Computed values

rock salt CrN (#225) | LAK | TO phonon frequency at Γ 413 1/cm
B2 CsCl | revPBE | TO phonon frequency at Γ 51.8 1/cm [lab value: zone-centre TO phonon 99 cm⁻¹ (infrared reflectivity oscillator fit)]